Simulation summary

Formula; Case; Theory; Remark; ⁷¹Ga quadrupole coupling constant (C_Q) [MHz]
amorphous gallium zinc oxide with an atomic Ga:Zn ratio of 5:1; "Ga atom (bonded to 4 O; 2.48 Å from the defect) at interstitial H (charge -1; as a hydroxyl; nearest metals Ga at 2.4 Å, Ga at 2.5 Å, Ga at 2.5 Å, Ga at 2.6 Å and Zn at 2.6 Å)"; LAK on r²SCAN geometries; "such values missed their lab check; a learned potential made the glass; metals trap two of the electrons; includes a lasting rearrangement of the glass; the sign means little, as η is near 1"; 13.0